Simulation summary

[r2SCAN+rVV10 on rescaled PBEsol geometries] Co (space group P63/mmc), cleavage through a sheet of Au on Co sites in the (0001) plane, 4.78 Au per nm² or 1 per 4 primitive cells of the plane, neutral cell, cut between atomic planes 1.98 Å apart (remark: not checked against measurements): change in the rigid work of separation per Au atom (from the pure crystal's) = -0.88 eV, peak traction (in rigid separation, estimated at PBEsol's peak opening) = 31.6 GPa, relative change in the peak traction (from the pure crystal's, estimated at PBEsol's peak opening) = -14.3 %